DFT results

* zinc bromide (ZnBr2) (P-3m1): rev-vdW-DF2 elastic stiffness c33 25.71 GPa, elastic stiffness c44 5.61 GPa, ν (Hill average) 0.295
* Fe3CoPt4 (C2/m): PET-OMat-S (machine-learned potential) volume per atom 13 Å3/atom
* K4WO5 (I4): PBEsol calculated E_g^dir 3.390 eV
* Ti2Cu6B (Fm-3m), constrained to the Ti2Ir6B lattice: LDA near-Fermi-level density of states (DOS, window half-width ≈ 0.2 eV) 1.173 states/eV per atom, spin polarization near E_F 13.29 %, maximum local spin moment 0.676 μ_B
* MnCoNi2Al4 (P4/mmm): MACE-MPA-0 (machine-learned potential) bulk elastic modulus 150 GPa
* Pb2Sn2HgTe5 (P1): PBEsol ρ 7.946 g/cm³, mean nearest-neighbour distance 3.094 angstrom, cell parameter a 6.286 angstrom, unit-cell edge length b 7.700 angstrom, unit-cell parameter c 7.715 angstrom, average nearest-neighbor distance at the 6-coordinate Pb site 3.181 angstrom
* ordered MoSe1.5Te0.5 (P-1), P-1 ordered phase, 46% dissimilar pairs: MACE-MPA-0 (machine-learned potential) (remark: doubtful: it includes the strain energy of another functional's geometry) total-energy difference E − E(ordered Pm) 20.60 meV per atom
* Sr2UNiO6 (Fm-3m): PBEsol0 net spin moment 0.2 Bohr magnetons per atom
* ordered Rb0.5Na0.5PbSb0.25As0.75 (Cm): r2SCAN volume per atom 33 Å3/atom
* Mn2Co4AlSi (R-3m): PBEsol (remark: without LO-TO splitting) top zone-centre optical mode 364 cm⁻¹
* B2Al3N3P2 (R3m): r2SCAN volume per atom 11 Å3/atom
* Heusler NbCo2Al (Fm-3m), -1.5% uniaxial strain along [001]: PET-OMat-S (machine-learned potential) volume per atom 13 Å3/atom
* Cs2ZrBr5Cl (I4mm): DD-RSH-CAM calculated E_g^dir 5.615 eV
* hafnium disulfide (HfS2) (R-3m): r²SCAN+rVV10 volume per atom 25 Å3/atom
* RbSc5Te4Se4 (Cm), (001) plane strained biaxially by +2.4%: r2SCAN longest Rb bond length in the first coordination shell 4.447 angstrom, out-of-plane strain ε_⊥ for the (001) orientation -1.703 %
* Fr2AgCl6 (Fm-3m), external pressure of 3 GPa: PBEsol calculated energy gap 0.0 eV
* chromium gallium carbide MAX phase, +1% uniaxial deformation along [0001]: TM near-Fermi-level density of states (DOS, window half-width ≈ 0.2 eV) 0.765 states/eV per atom, ΔE vs. the undeformed cell 0.798 meV per atom, uniaxial stress σ (positive in tension) 2.434 GPa
* Cr3Fe5 (Cmmm): r2SCAN (remark: doubtful) near-Fermi-level density of states (DOS, window half-width ≈ 0.2 eV) 0.966 states/eV per atom, spin polarization near E_F -28.46 %, maximum local spin moment 2.339 μ_B
* LiPdAu3C6N6 (P312): vdW-DF3-opt2 (remark: doubtful: it includes the strain energy of another functional's geometry) formation energy from the elements 0.4 eV atom⁻¹
* C8H18N2Se4 (C2/m): optB88-vdW harmonic average of the effective mass of holes over crystal directions 2.636 mₑ
* VCo2Ge (Fm-3m): PBEsol bulk elastic modulus 223 GPa
* In5GaAs3Sb3 (Pmm2): TASK (remark: doubtful) absorption index k at 589 nm 0.692
* Cr7S8 (C2/m): MACE-MPA-0 (machine-learned potential) (remark: not the ground state) min. optical phonon freq. at Γ (imag. as negative) 78.71 cm⁻¹
* rosiaite (lead metaantimonate), (0001) plane strained biaxially by -1.5%: MACE-MPA-0 (machine-learned potential) ΔE vs. the undeformed cell 5.432 meV per atom, half-trace of the in-plane stress tensor (compression negative) -3.825 GPa